Relaxed structures from a DFT study of Ni on In's site at the perfect screw dislocation in InP (F-43m)

They can include metastable forms and reference structures, such as a clean host or a free molecule. Learned potentials proposed many of the starting structures, and made any amorphous part.

The defect in the dipole's cell (In287NiP288, charge -1, net moment 2 μB), relaxed in r2SCAN:
576
Lattice="22.1075 -20.4519 2.0873 21.4886 20.4519 -2.0897 0 0 16.707" pbc="T T T"
In 31.326 10.652 -1.027
P 14.398 9.723 -0.798
P 28.905 9.836 -0.8
In 14.389 7.164 -0.709
P 26.502 6.433 -0.617
P 21.651 9.805 -0.573
In 16.803 10.593 -0.639
In 24.062 10.677 -0.619
P 16.801 13.151 -0.604
In 26.467 14.109 -0.639
P 19.253 6.375 -0.548
In 21.659 7.247 -0.53
P 24.054 13.235 -0.542
In 19.206 14.024 -0.511
In 19.277 3.82 -0.389
P 19.181 16.578 -0.347
In 21.582 17.461 -0.325
In 42.359 0.416 0.026
P 21.489 20.007 -0.028
In 6.028 0.49 0.102
P 26.77 -3.793 0.42
In 14.688 -3.063 0.412
P 5.921 3.033 0.414
In 37.405 3.753 0.436
In 29.179 -2.893 0.526
P 34.999 2.855 0.596
In 8.335 3.842 0.683
In 12.288 -6.536 0.827
P 12.338 -4.022 0.778
P 8.33 6.414 0.785
P 31.625 -7.209 0.864
In 32.55 7.216 0.895
P 10.749 9.778 1.017
P 32.55 9.778 1.022
In 30.151 3.8 1.143
In 10.749 7.209 1.124
P 9.842 -7.244 1.188
In 34.013 -6.331 1.22
P 30.141 6.38 1.205
In 13.169 10.599 1.243
P 33.958 -3.726 1.302
In 27.696 10.698 1.314
P 13.226 2.881 1.366
P 15.615 6.335 1.414
P 27.696 13.258 1.413
In 18.023 7.201 1.524
In 25.284 7.277 1.475
P 18.019 9.761 1.464
P 25.281 9.836 1.457
In 20.427 10.632 1.516
In 15.572 14.012 1.463
P 4.952 -3.784 1.647
In 36.401 -2.998 1.633
In 7.357 -2.871 1.576
P 11.123 -0.635 1.561
P 27.743 3.022 1.6
In 15.62 3.771 1.573
P 22.877 6.406 1.565
P 20.417 13.19 1.575
In 22.825 14.063 1.565
P 20.498 2.967 1.73
In 22.896 3.85 1.716
P 22.79 16.616 1.745
P 36.186 -0.449 1.942
In 27.792 0.475 1.917
In 13.435 0.359 1.977
P 18.212 -0.466 2.096
P 25.409 -0.412 2.069
In 20.601 0.421 2.051
In 38.647 0.389 2.077
In 2.383 0.452 2.08
P 7.238 -0.35 2.171
P 20.804 -17.487 2.399
In 23.208 -16.603 2.409
P 23.114 -3.831 2.397
In 18.282 -3.014 2.384
P 15.886 -3.895 2.521
In 25.517 -2.951 2.451
P 38.643 2.928 2.492
In 4.722 3.871 2.518
P 23.182 -14.047 2.562
In 18.33 -13.258 2.601
In 25.591 -13.179 2.643
In 20.737 -9.822 2.614
P 20.731 -7.263 2.56
In 23.137 -6.387 2.57
P 15.92 -14.134 2.703
P 18.329 -10.698 2.666
P 25.589 -10.617 2.672
P 28.001 -7.182 2.73
In 15.892 -6.447 2.664
P 30.445 -3.768 2.745
In 27.997 -9.743 2.817
In 11.047 -2.977 2.771
P 9.551 3.116 2.844
In 33.826 3.76 2.791
In 13.484 -9.857 2.881
P 13.488 -7.304 2.925
In 30.423 -6.346 2.922
P 33.777 6.329 2.935
In 9.498 0.572 3.109
In 31.331 10.665 3.146
P 35.273 -7.29 3.286
In 8.627 -6.327 3.322
P 31.354 3.116 3.319
P 11.984 6.347 3.262
In 28.92 7.253 3.315
In 11.989 3.771 3.381
P 14.379 9.767 3.378
P 28.916 9.818 3.366
P 8.66 -3.762 3.537
In 32.819 -3.074 3.529
In 14.392 7.199 3.468
In 16.795 10.61 3.535
In 26.461 14.098 3.531
P 19.244 6.358 3.63
P 26.504 6.429 3.556
In 21.65 7.236 3.646
P 21.646 9.795 3.603
In 24.056 10.668 3.557
P 16.783 13.171 3.565
P 24.05 13.225 3.633
P 37.665 -3.88 3.684
P 16.855 2.92 3.711
In 26.518 3.874 3.684
In 19.194 14.036 3.665
In 3.708 -2.952 3.779
In 40.07 -3.011 3.833
P 24.119 3.002 3.819
In 19.26 3.799 3.79
P 19.161 16.593 3.831
In 21.567 17.471 3.856
In 31.073 0.758 4.033
P 39.977 -0.462 4.096
P 28.896 -0.426 4.149
In 16.904 0.38 4.121
In 24.2 0.457 4.125
P 14.48 -0.494 4.206
P 3.532 -0.417 4.16
P 21.821 -0.441 4.154
In 35.276 0.407 4.222
In 42.377 0.418 4.155
In 5.91 0.452 4.244
P 21.454 20.018 4.157
P 24.425 -17.453 4.478
In 19.568 -16.652 4.508
P 19.5 -3.872 4.482
In 21.896 -2.987 4.461
In 19.518 -6.426 4.644
P 26.735 -3.795 4.603
In 14.636 -3.034 4.587
P 5.943 3.017 4.593
In 37.436 3.785 4.635
P 19.551 -14.093 4.673
P 26.802 -14.023 4.737
In 21.96 -13.215 4.656
P 21.954 -10.656 4.704
In 24.364 -9.785 4.748
P 17.115 -7.303 4.737
P 24.355 -7.225 4.68
In 29.151 -2.959 4.743
In 14.708 -13.284 4.826
In 17.116 -9.857 4.767
In 26.764 -6.356 4.786
P 32.993 -0.66 4.82
P 35.031 2.902 4.834
In 29.212 -13.174 4.926
P 14.71 -10.73 4.926
P 29.208 -10.617 4.922
P 12.207 -3.795 4.93
In 8.33 3.958 4.903
In 12.235 -6.376 5
P 8.316 6.494 4.975
P 31.636 -7.259 5.052
In 32.561 7.215 5.074
In 31.631 -9.82 5.157
P 10.752 9.784 5.203
P 32.549 9.777 5.192
In 10.757 7.218 5.304
P 9.833 -7.223 5.367
In 34.084 -6.573 5.403
P 30.131 6.439 5.408
P 34.145 -4.048 5.496
In 30.094 3.901 5.518
In 13.172 10.59 5.466
In 27.69 10.69 5.474
P 13.217 2.832 5.567
P 15.61 6.321 5.584
P 18.016 9.76 5.632
P 25.278 9.829 5.631
P 27.683 13.247 5.587
In 7.367 -2.922 5.723
P 22.875 6.403 5.74
In 18.017 7.196 5.698
In 25.282 7.271 5.651
In 20.425 10.633 5.69
P 20.418 13.193 5.744
In 15.58 13.99 5.665
In 22.828 14.069 5.737
P 4.95 -3.801 5.819
In 36.502 -3.072 5.811
P 27.705 3.028 5.8
In 15.611 3.75 5.759
P 20.499 2.965 5.903
In 22.898 3.848 5.893
P 22.8 16.626 5.913
In 9.478 0.542 6.032
P 18.201 -0.478 6.201
P 36.564 -0.53 6.18
In 20.582 0.417 6.194
In 27.727 0.495 6.218
P 7.123 -0.413 6.296
P 25.36 -0.412 6.266
In 38.901 0.402 6.265
In 2.365 0.451 6.291
In 13.325 0.323 6.365
In 18.266 -3.022 6.543
P 20.802 -17.489 6.568
In 23.205 -16.609 6.578
P 23.106 -3.833 6.584
P 23.182 -14.053 6.736
P 20.729 -7.262 6.744
P 15.874 -3.908 6.661
In 25.505 -2.95 6.651
P 38.687 2.929 6.668
In 4.718 3.871 6.672
In 18.336 -13.247 6.78
In 25.591 -13.182 6.821
P 18.329 -10.69 6.85
P 25.581 -10.625 6.848
In 20.738 -9.819 6.794
In 15.889 -6.459 6.824
In 23.135 -6.389 6.753
P 15.926 -14.112 6.895
P 27.984 -7.214 6.902
P 30.418 -3.826 6.906
In 13.482 -9.862 7.023
In 27.994 -9.773 6.99
P 13.479 -7.309 7.03
P 9.538 2.983 6.971
In 33.733 3.776 7.018
In 30.404 -6.388 7.091
P 32.976 -0.66 7.06
P 33.768 6.342 7.125
In 11.054 -3.098 7.154
In 31.326 10.652 7.325
P 11.971 6.33 7.438
In 8.611 -6.344 7.51
In 32.852 -3.179 7.49
P 31.336 2.943 7.531
In 11.942 3.756 7.531
In 28.891 7.303 7.514
P 28.9 9.85 7.543
P 35.275 -7.304 7.562
P 11.165 -0.582 7.582
In 14.39 7.162 7.646
P 14.396 9.722 7.562
P 8.619 -3.788 7.738
P 26.492 6.431 7.738
In 16.803 10.59 7.716
In 24.061 10.676 7.732
In 26.465 14.109 7.708
P 19.254 6.374 7.805
In 21.66 7.245 7.825
P 21.65 9.804 7.779
P 16.8 13.148 7.753
P 24.052 13.234 7.809
In 19.205 14.024 7.845
P 37.668 -3.907 7.92
P 16.886 2.93 7.892
In 26.503 3.878 7.905
In 40.066 -3.023 8.034
In 3.719 -2.937 7.95
P 24.104 3.002 8.005
In 19.281 3.818 7.969
P 19.18 16.578 8.013
In 21.58 17.462 8.032
In 35.18 0.346 8.168
P 3.612 -0.398 8.337
P 21.76 -0.438 8.335
P 28.919 -0.421 8.311
In 17.089 0.396 8.304
In 24.142 0.456 8.319
P 21.485 20.008 8.335
P 14.755 -0.53 8.362
P 39.992 -0.479 8.369
In 42.377 0.417 8.377
In 6.021 0.49 8.456
In 21.872 -2.985 8.638
In 31.266 0.535 8.595
P 24.418 -17.45 8.655
In 19.595 -16.632 8.688
P 19.474 -3.867 8.656
P 19.563 -14.081 8.849
In 21.97 -13.21 8.831
In 19.504 -6.421 8.822
P 26.743 -3.807 8.778
In 14.69 -3.064 8.766
P 5.919 3.033 8.768
In 37.415 3.753 8.793
P 26.805 -14.021 8.916
P 21.959 -10.654 8.881
In 17.104 -9.85 8.948
In 24.367 -9.785 8.927
P 17.098 -7.293 8.917
P 24.358 -7.228 8.858
In 29.151 -2.928 8.899
In 14.698 -13.261 9.013
In 26.767 -6.362 8.962
P 35.013 2.832 8.968
In 8.333 3.841 9.037
In 29.209 -13.153 9.138
P 14.688 -10.699 9.106
P 29.212 -10.597 9.113
P 12.339 -4.024 9.13
P 8.328 6.412 9.139
P 31.633 -7.231 9.231
In 12.288 -6.538 9.18
In 31.641 -9.799 9.341
In 32.555 7.234 9.263
P 10.751 9.771 9.377
P 32.553 9.794 9.377
P 9.842 -7.244 9.539
In 10.749 7.203 9.48
In 34.033 -6.392 9.605
In 30.128 3.945 9.619
P 30.12 6.482 9.571
In 13.171 10.588 9.612
P 34.001 -3.803 9.718
P 13.227 2.882 9.721
In 27.692 10.708 9.664
P 15.616 6.334 9.77
In 25.284 7.28 9.838
P 18.02 9.76 9.819
P 25.281 9.838 9.809
P 27.696 13.266 9.763
In 15.579 13.999 9.829
In 7.355 -2.871 9.927
P 11.126 -0.632 9.909
In 15.622 3.77 9.928
P 22.877 6.405 9.922
In 18.025 7.199 9.878
In 20.428 10.631 9.87
P 20.417 13.189 9.93
In 22.825 14.063 9.919
P 4.949 -3.785 9.998
In 36.437 -3.039 9.997
P 27.745 3.013 9.97
P 20.502 2.966 10.09
In 22.901 3.848 10.088
P 22.79 16.616 10.1
P 36.271 -0.493 10.341
In 13.439 0.36 10.331
P 25.337 -0.416 10.436
In 20.605 0.422 10.433
In 38.703 0.385 10.444
In 2.379 0.452 10.438
In 27.709 0.454 10.368
P 18.215 -0.465 10.46
P 7.235 -0.35 10.523
P 23.097 -3.837 10.75
In 18.282 -3.013 10.743
P 20.811 -17.486 10.751
In 23.213 -16.601 10.762
In 25.495 -2.952 10.813
P 38.657 2.926 10.843
P 23.183 -14.045 10.915
P 20.726 -7.266 10.914
In 23.13 -6.39 10.925
P 15.887 -3.893 10.877
In 4.722 3.873 10.873
In 18.332 -13.258 10.955
In 25.592 -13.177 10.997
P 18.327 -10.699 11.02
P 25.589 -10.616 11.027
In 20.735 -9.823 10.968
In 15.894 -6.444 11.019
P 15.921 -14.135 11.06
P 28.003 -7.181 11.083
P 30.459 -3.758 11.078
In 11.048 -2.976 11.12
In 13.488 -9.849 11.238
In 27.998 -9.741 11.172
P 9.551 3.117 11.197
In 33.79 3.777 11.166
P 13.49 -7.298 11.28
In 30.423 -6.33 11.271
P 33.79 6.348 11.292
In 9.496 0.572 11.457
In 31.287 0.604 11.515
In 31.333 10.681 11.503
P 11.984 6.346 11.619
P 35.28 -7.305 11.678
In 8.628 -6.323 11.673
P 31.354 3.143 11.685
In 11.988 3.77 11.736
In 28.905 7.302 11.702
P 14.382 9.762 11.743
P 28.91 9.858 11.726
In 14.393 7.196 11.826
P 8.662 -3.758 11.887
In 32.832 -3.003 11.885
P 26.504 6.432 11.915
In 16.798 10.606 11.893
In 24.058 10.67 11.912
P 16.788 13.167 11.931
In 26.464 14.098 11.886
P 19.246 6.36 11.984
In 21.652 7.238 12.003
P 21.649 9.796 11.957
P 24.052 13.226 11.986
In 19.197 14.034 12.023
P 37.671 -3.897 12.064
In 3.707 -2.954 12.133
P 16.857 2.921 12.066
In 19.262 3.801 12.148
In 26.538 3.873 12.059
In 40.069 -3.016 12.198
P 24.134 3.003 12.185
P 19.162 16.59 12.194
In 21.566 17.471 12.214
P 29.05 -0.347 12.431
P 39.973 -0.468 12.486
P 3.531 -0.418 12.516
P 21.848 -0.431 12.532
In 16.906 0.382 12.481
In 42.371 0.417 12.525
In 24.241 0.46 12.546
P 21.453 20.017 12.521
P 14.482 -0.491 12.562
In 35.262 0.386 12.576
In 5.908 0.453 12.598
P 24.425 -17.452 12.833
P 19.506 -3.866 12.839
In 21.903 -2.979 12.824
In 19.577 -16.648 12.86
P 26.739 -3.78 12.943
In 14.639 -3.03 12.942
P 5.942 3.018 12.947
P 19.556 -14.09 13.027
In 21.964 -13.211 13.01
P 24.36 -7.218 13.031
In 19.523 -6.419 13.001
In 29.137 -2.871 13.03
P 32.956 -0.599 13.027
In 37.44 3.788 12.982
P 26.803 -14.022 13.092
P 21.957 -10.652 13.057
In 17.123 -9.85 13.123
In 24.367 -9.778 13.101
P 17.121 -7.296 13.092
In 26.768 -6.338 13.135
In 14.715 -13.272 13.183
P 35.049 2.901 13.17
In 29.212 -13.171 13.28
P 14.718 -10.72 13.281
P 29.208 -10.614 13.276
P 12.209 -3.786 13.283
In 8.329 3.96 13.256
P 8.316 6.497 13.328
P 31.632 -7.25 13.4
In 12.237 -6.366 13.354
In 32.555 7.236 13.424
In 31.63 -9.809 13.509
P 32.554 9.796 13.544
P 10.751 9.791 13.555
P 9.835 -7.209 13.721
In 10.757 7.224 13.657
In 34.068 -6.533 13.771
P 30.134 6.457 13.755
In 13.168 10.602 13.821
In 27.691 10.697 13.845
P 34.11 -4.011 13.873
P 13.217 2.833 13.92
In 30.148 3.905 13.854
P 15.612 6.319 13.939
P 27.685 13.252 13.948
In 25.285 7.275 14.009
P 18.02 9.759 13.988
P 25.279 9.833 13.988
In 20.429 10.633 14.044
In 15.574 14.001 14.021
In 7.369 -2.92 14.076
In 15.61 3.75 14.113
P 22.877 6.407 14.096
In 18.018 7.196 14.053
P 20.423 13.192 14.099
In 22.832 14.069 14.092
P 4.953 -3.801 14.172
In 36.471 -3.068 14.17
P 27.754 3.03 14.152
In 22.903 3.851 14.248
P 20.503 2.967 14.259
P 22.805 16.624 14.266
In 9.48 0.542 14.38
P 18.209 -0.473 14.56
P 36.5 -0.536 14.572
P 7.125 -0.411 14.647
P 25.535 -0.367 14.634
In 20.593 0.419 14.56
In 38.843 0.394 14.641
In 2.364 0.451 14.648
In 27.999 0.497 14.603
In 13.319 0.323 14.717
P 20.801 -17.489 14.924
In 23.204 -16.609 14.934
P 23.136 -3.813 14.937
In 18.272 -3.017 14.9
P 15.879 -3.902 15.016
In 25.539 -2.91 15
P 38.68 2.929 15.022
In 4.718 3.872 15.026
P 23.183 -14.052 15.09
In 18.343 -13.241 15.134
In 20.746 -9.809 15.148
P 20.743 -7.251 15.098
In 23.15 -6.371 15.106
P 15.936 -14.108 15.247
In 25.591 -13.179 15.175
P 18.338 -10.683 15.204
P 25.582 -10.621 15.201
P 27.985 -7.206 15.249
In 15.894 -6.452 15.179
P 30.385 -3.8 15.207
In 27.994 -9.764 15.342
P 32.678 -0.442 15.282
P 9.538 2.983 15.322
In 33.742 3.805 15.329
In 13.487 -9.85 15.376
P 13.484 -7.298 15.383
In 30.397 -6.351 15.426
In 11.054 -3.092 15.509
P 33.781 6.367 15.465
In 32.77 -2.977 15.773
P 31.401 2.871 15.783
P 11.97 6.333 15.79
P 35.269 -7.29 15.915
In 8.613 -6.34 15.867
P 11.162 -0.577 15.935
In 11.941 3.759 15.883
In 28.913 7.283 15.873
Ni 30.986 0.733 16.037
P 8.62 -3.785 16.093
P 16.884 2.931 16.245
In 26.514 3.876 16.217
P 37.652 -3.897 16.28
In 3.723 -2.938 16.304
In 40.051 -3.023 16.39
P 24.115 3 16.354
In 34.96 0.362 16.463
In 24.211 0.449 16.646
P 14.748 -0.529 16.713
P 39.971 -0.479 16.729
P 3.619 -0.399 16.689
P 21.808 -0.429 16.683
P 29.238 -0.381 16.739
In 17.081 0.397 16.653
P 24.417 -17.45 17.01
In 19.588 -16.635 17.043
P 19.489 -3.858 17.01
In 21.89 -2.976 16.988
P 19.563 -14.082 17.204
In 21.97 -13.209 17.185
P 21.962 -10.651 17.234
P 24.367 -7.22 17.211
In 19.513 -6.413 17.174
P 26.807 -14.019 17.269
In 17.112 -9.841 17.301
In 24.371 -9.778 17.279
P 17.106 -7.285 17.27
In 26.777 -6.347 17.31
In 14.707 -13.248 17.361
In 29.211 -13.148 17.49
P 14.697 -10.687 17.457
P 29.214 -10.591 17.464
In 31.641 -9.781 17.689
